Calculated properties

| Crystal | System | Functional | Remark | Lower limit of log10 of the uptake rate on H-terminated Si over that on SiO2 (150 °C) | Lower limit of log10 of the uptake rate on H-terminated Si over that on SiO2 (250 °C) | Upper limit of log10 of the uptake rate on H-terminated Si over that on SiO2 (150 °C) | Upper limit of log10 of the uptake rate on H-terminated Si over that on SiO2 (250 °C) |
|---|---|---|---|---|---|---|---|
| hydrogen-terminated silicon (100) (2×1, one hydrogen per dimer atom) compared to amorphous SiO2 with 4.1 OH groups per square nanometer | initial uptake of HfCl4 after the inhibitor (dimethylamino)trimethylsilane (100 Pa; a full layer wherever it stays), precursor partial pressure 10 Pa | transition-state theory on r²SCAN+rVV10 (no better than guessing on published processes) | this method missed its lab check on sticking probabilities; first steps on ideal surfaces, not a film's selectivity; one patch of a glass that a learned potential made; the limits are for a further step that takes 1 s or no time; the slab has a lower form; this approach missed its lab check on selectivity; uptake on SiO2 may be too high | -6.4 | -5.1 | 0.0 | 0.1 |